tetragonal (P42/nmc) ZrO2 with La on 12.5% of the cation sites and compensating vacancies on 3.12% of the O sites, stress-free, one quasi-random Zr28La4O62 cell by r²SCAN (remark: the same calculation in r2SCAN+rVV10 missed its lab check; the polar phase is strongly distorted) -> energy relative to the polar orthorhombic Pca2_1 phase -25.3 meV per formula unit
Cu (copper) (Fm-3m, no. 225), Os replacing Cu at the peak of the γ-surface path for a 1/2[1-10] displacement on (110) by PBEsol on r²SCAN geometries (remark: not checked against measurements) -> ΔE_seg (site adjacent to the fault plane, nearest position, negative = segregation favored) 0.303 eV, segregation energy at the lowest-energy site near the fault (negative = bound) 0.015 eV
wurtzite GaN with charge-compensating vacancies on 2.08% of cation sites and 2.08% of N sites, Ga47N47 supercell, cell shape and volume relaxed to zero stress by LDA (remark: not checked against measurements; the gap is narrow, which makes responses unsure) -> piezoelectrically stiffened longitudinal sound velocity along the c axis 7.81 km/s
gaseous TeO2(OH)2, name: dihydroxodioxotellurium by PBE0-D3(BJ)//ωB97X-D3(BJ) (remark: not checked against measurements) -> vertical IE 11.45 eV, adiabatic ionization energy (AIE) 10.84 eV, electron affinity at the fixed neutral geometry 1.18 eV, adiabatic electron affinity 2.41 eV, anion VDE 3.82 eV
clean Si(001)-2×1 with rebonded SB steps, reaction Si3H8(g) → SiH(SiH3)2* + H* (dissociative adsorption) at the two atoms of the upper terrace's last dimer (bare Si and bare Si), 4.73 nm² cell by HSE06-D3(BJ)//r²SCAN+rVV10 (remark: not checked against measurements; the steps were kept buckled, though a level form with spins is lower in some methods) -> E_ads of the unreacted molecule (negative = bound) -1.14 eV, reaction energy relative to the separated reactants -2.74 eV
reconstructed clean β-Ga2O3(010) surface after adsorption of 15.3 HF molecules per nm², 1.37 nm² supercell by r²SCAN+rVV10 (remark: a rebuilt layer, which a real surface needn't reach) -> valence band maximum of the slab's upper half relative to vacuum -8.08 eV, lowest unoccupied eigenvalue of the upper half of the slab, aligned to the vacuum level -3.54 eV
a-SiO2 (4.1 OH/nm²), reaction O-[C3H9Si]* + Hf(OiPr)4 → O-Hf(OiPr)3* + [C3H9Si]OiPr (Hf(OiPr)4 = tetraisopropoxohafnium) at a full inhibitor layer of (dimethylamino)trimethylsilane (bound by SiMe3(NMe2) + H* → SiC3H9* + C2H7N; 2.8 per nm²), surface cell area 1.45 nm² by ωB97M-V//r²SCAN+rVV10 (remark: not checked against measurements; one patch of a glass that a learned potential made; the separated products may be too high; the slab has a lower form) -> ΔEr for non-interacting reactants going to non-interacting products -0.40 eV
intermediate in the aqueous cleavage of the Ge-H bond of GeH(SiH3)F-H (a cluster model of SiGe) by HF2⁻, 3 further explicit waters, etchant at 1 mol/L, associative path; at this point: adduct by B3LYP-D4/C-PCM -> Ge-H bond distance (bond to the leaving group) 1.534 angstrom
aqueous conversion of [Zr(C3H4O3)(OH)2(H2O)3] (distorted pentagonal bipyramidal, singlet, ligand bound by 1 alcohol O and 1 carboxyl O) to [Zr(C3H4O3)(OH)2(H2O)2] (octahedral, singlet, ligand bound by 1 alcohol O and 1 carboxyl O), balanced by liquid water; ligand, in any protonation state: L-lactate by r²SCAN-D4/SMD//B3LYP-D4 with no outer waters (remark: not checked against measurements) -> standard-state Gibbs free energy change (25 °C) -10.1 kJ/mol
the reaction BOC(CH3)(CHC(CH3)(O))* → acac* + B* on Ru(10-11), acac: acetylacetonate by harmonic transition-state theory on rev-vdW-DF2 (remark: this method missed its lab check on barriers; the barrier may be too low, as DFT didn't follow the whole path) -> decadic logarithm of the forward rate coefficient in s⁻¹ at 200 °C 1.9, decadic logarithm of the forward rate coefficient in s⁻¹ at 300 °C 3.8, decadic logarithm of the forward rate coefficient in s⁻¹ at 400 °C 5.1, log₁₀(k_−1/s⁻¹), reverse step, per site with θ = 1 for each reacting adsorbate, T = 300 °C 3.1
the reaction PO* → O* + P* on Rh(211) by harmonic transition-state theory on rev-vdW-DF2 (remark: this method missed its lab check on barriers) -> decadic logarithm of the forward rate coefficient in s⁻¹ at 200 °C 2.9, decadic logarithm of the forward rate coefficient in s⁻¹ at 300 °C 4.6, decadic logarithm of the forward rate coefficient in s⁻¹ at 400 °C 5.7, log₁₀(k_−1/s⁻¹), reverse step, per site with θ = 1 for each reacting adsorbate, T = 300 °C 3.5
a 4-atom W cluster on β-Si3N4(10-10) with 4.5 NH2 and 4.5 NH per nm², lowest form found, unreacted with the surface by PBEsol (remark: the same calculation in r2SCAN+rVV10 missed its lab check; may include a change of the surface itself; rests on an intact structure that is metastable against reacting with the surface) -> Eb/n relative to isolated adatoms (positive = attractive) 4.20 eV, adatom detachment energy (one atom, final state an isolated adatom) 5.82 eV
AlN (aluminium nitride), point defect Y(Al) by DD-RSH-CAM -> zero-phonon line energy E_ZPL for capture of an electron by the defect with charge +1 5.64 eV, structural relaxation energy after a defect of charge +1 captures an electron 0.84 eV, average phonon energy for electron capture in charge state +1 74 meV, HR factor S, lower limit (e⁻ capture, charge state +1) 11.4, classical ΔEb for nonradiative electron capture at charge +1 6.83 eV, peak emission energy Eem for electron capture at charge +1 (if radiative) 4.80 eV
the gas-phase reaction SnCl3(NEt2) → SnHCl3 + EtN=CHMe by PBE0-D3(BJ) -> magnitude of the imaginary vibrational frequency at the first-order saddle point 923 cm⁻¹, dTS(C-H), breaking bond 1.718 angstrom, dTS(Sn-N), breaking bond 2.132 angstrom, Sn···H separation in the TS structure for the nascent bond 1.916 angstrom
adsorbate-free Co(0001), surface Co atom (bonded to 9 Co, and to S of the adsorbate; 0.1 Å above the adsorbate-free surface's top heavy atom; one of 2 alike) beside reacted MeSH (split into CH3S (on Co) and H (on Co)), θ = 1.19 nm⁻² by PBEsol ΔSCF on r²SCAN+rVV10 geometries (remark: its lab check passed, but had no case like this; other products may be lower; about the mean of a spin-split line) -> Co 2p3/2 CLS relative to the substrate component -0.14 eV
gaseous GaH3(SMe2), name: (dimethyl sulfide)trihydridogallium by CCSD(T)//ωB97X-D3(BJ) (remark: not checked against measurements) -> vertical IE 9.96 eV
Ga–P bond cleavage in Ga(OH)2(H2O)-PH2 (a cluster model of GaP) by OH⁻ in aqueous solution, with 4 extra water molecules treated explicitly, 1 mol L⁻¹ etchant, via hydrolysis by ωB97M-V/C-PCM//B3LYP-D4 (remark: this method missed its lab check; the vibrations don't confirm a saddle; the metal has fewer neighbors than in many solids, so may react far more easily than its film; the metal may hold too few waters; ωB97M-V's barriers on metals are below measured ones) -> ΔG‡(25 °C, largest rise from reactants or any earlier minimum) 94.4 kJ/mol, log10 of the Eyring rate constant per bond (s⁻¹) at 25 °C and 1 M etchant -3.7
Cu2O(100) with 5.6 bridging OH per nm² (a model of copper's native oxide), (cyclopentadienyl)trimethoxohafnium adsorbed, 1.43 nm² cell by r²SCAN+rVV10 -> supercell dipole moment change due to adsorption, positive when the positive end points to the vacuum 0.06 e Å, shift in the adsorption energy due to zero-point vibrations 0.08 eV, harmonic adsorption entropy at 250 °C and 1 bar -263 J/(mol K)
H:Si0.5Ge0.5(100)-(2×1) with both atoms of every dimer singly H-terminated, N atom (in C6H18HfN3; bonded to 2 C and Hf; one of 3 alike) of the adsorbed product of the step Si-H* + Hf(NMe2)4 → Si-Hf(NMe2)3* + HNMe2, θ = 0.82 nm⁻² by HSE06 ΔSCF on r²SCAN+rVV10 geometries (remark: its lab check passed, but had no case like this; one random arrangement of the alloy; the product may have lower forms) -> N 1s core-level binding energy (CLBE, from the surface's pre-adsorption vacuum level, aligned to one measured peak) 402.86 eV
gaseous SiFCl2Br⁻, doublet, anion of: bromodichlorofluorosilane by ωB97X-D3(BJ) -> charge on the Si atom from Hirshfeld population analysis (HPA) 0.19 e, charge on the F atom from Hirshfeld population analysis (HPA) -0.24 e, least positive Hirshfeld partial charge among the chlorine atoms -0.32 e, Hirshfeld charge of the most positive chlorine atom -0.24 e, charge on the Br atom from Hirshfeld population analysis (HPA) -0.38 e, Hirshfeld Nα − Nβ for the Si atom 0.50
TiCl4/Ge(111):Cl, with each top-layer Ge bonded to a single Cl, non-dissociative adsorption, θ = 0.80 nm⁻² by r²SCAN+rVV10 -> minimum non-bonding Cl···Cl separation, adsorbate to surface 3.67 angstrom, largest Ti-Cl bond length change, adsorbed minus free molecule 0.002 angstrom
the gas-phase reaction AlMe2(OiPr) + HF → AlMeF(OiPr) + CH4 by CCSD(T)//PBE0-D3(BJ) (remark: not checked against measurements; the reactants first form a complex; the barrier from the reactants' complex may be much higher) -> one-step enthalpic barrier at 298 K, measured from the isolated reactants -14.5 kJ/mol
SiH2 adsorbed on the Si-terminated NiSi2(111) surface by rev-vdW-DF2 (remark: this method missed its lab check) -> formation energy with SiH4(g) and H2(g) as reference states -0.32 eV
amorphous In-Ga-Zn oxide (In:Ga:Zn = 1:4:1), O atom (bonded to 2 In and 1 Ga; 2.65 Å from the defect) at an O vacancy (charge +2; the missing O was bonded to 1 In and 2 Ga; nearest metals In at 2.2 Å, Ga at 2.7 Å, Ga at 2.8 Å, In at 3.3 Å and Ga at 3.5 Å) by r²SCAN (remark: not checked against measurements; a learned potential made the glass; without the cell's charged background, about 0.2 eV higher per unit of positive charge; with the core hole its sign may differ) -> O 1s binding energy shift in the initial-state approximation, relative to the O mean in the pristine film -0.21 eV, O 1s binding energy shift without final-state effects, relative to the same atom in the absence of the defect 0.45 eV
aqueous Si–F bond breaking by H2O with HF as promoter in Si(SiH3)3–F (cluster model for Si following halogen-based etching), explicit solvation by 3 further H2O, 1 mol dm⁻³ etchant, by an associative mechanism by ωB97M-V/SMD//B3LYP-D4 (remark: this method missed its lab check; the change with temperature is unreliable) -> ΔG‡(80 °C, largest rise from reactants or any earlier minimum) 79.3 kJ/mol, log10 of the Eyring rate constant per bond (s⁻¹) at 80 °C and 1 M etchant 1.1
gas-phase oxidative addition RhCp + HI → RhHCpI by PBE0-D3(BJ)//ωB97X-D3(BJ) (remark: the same calculation in ωB97M-V missed its lab check on activation energies) -> enthalpic barrier at 298 K from infinitely separated reactants along the triplet reaction path -71.5 kJ/mol
TaNi2Te3 (P21/m, no. 11), DFT-r2SCAN optimised structure, b0 < a0 < c0 by HSE06 + Boltzmann transport with a constant mean free path (remark: the same calculation in r2SCAN missed its lab check; without dispersion, so weakly bound layers or chains may lie too far apart; the mean Hall coefficient's sign depends on the scattering that is assumed; so anisotropic that a polycrystal's value can lie far from the mean; numerically unsure, as it hardly conducts in one direction) -> low-field ordinary Hall constant at 295 K, averaged over field directions (positive if hole-like) 9.11 ×10⁻¹⁰ m³/C
adsorbate-free Ir(111), C atom (bonded to 3 H and N; one of 6 alike) of intact adsorbed SiH(NMe2)3, θ = 0.98 nm⁻² by RPBE ΔSCF on r²SCAN+rVV10 geometries (remark: not checked against measurements; at best metastable, as a reacted form is lower) -> ΔEB(C 1s) relative to gas-phase 3DMAS (C bound to 3 H and N), with Φ of the adsorbate-free surface added to the adsorbate's EB -0.42 eV
SnO2 (P42/mnm) with a substitutional niobium concentration of 1.7×10²¹ cm⁻³ (6.25% of the tin positions), periodically doped with neutral impurities, r2SCAN cell parameters from before doping, excluding SOC by LAK on r²SCAN geometries (remark: the same calculation in HSE06 missed its lab check; dopant states pin the Fermi level, so the carrier count is an estimate) -> calculated ΔEg on doping (host-like band edges) 0.220 eV
AlHI2 adsorbed on the Al/Co termination of CoAl(110) by RPBE//rev-vdW-DF2 (remark: the same calculation in rev-vdW-DF2 missed its lab check; an adsorbate has partly split; some starts fell apart, so it may be short-lived) -> E_ads (negative if bound) -2.16 eV, E_f [reference phases: Al(s), HI(g), H2(g)] -3.60 eV
Na in place of Li at the 180° domain wall on (11-20) in R3c LiNbO3, the Y wall, charge 0, defect at (0.25, 0.25, 0.25) of the non-polar parent's rhombohedral cell, one defect per 82 Å² of wall by r²SCAN on r²SCAN+rVV10 geometries (remark: not checked against measurements) -> domain-wall binding energy of the defect (positive = bound) 0.020 eV, absolute difference in defect energy between the two domains 0.000 eV
pseudomorphic Ir overlayer on clean TiN(100) by rev-vdW-DF2 (remark: the same calculation in r2SCAN+rVV10 missed its lab check on wetting) -> energy cost per film atom of growing monolayer 1 from strain-free bulk metal (negative when wetting is favoured) 1.56 eV, ΔE per atom for adding monolayer 2 from unstrained bulk metal 0.36 eV, ΔE per atom for adding monolayer 3 from unstrained bulk metal 0.22 eV, Δγ for the first monolayer, bulk-metal reference 2.80 J/m^2, binding energy per atom of the first monolayer relative to free atoms (positive = bound) 6.15 eV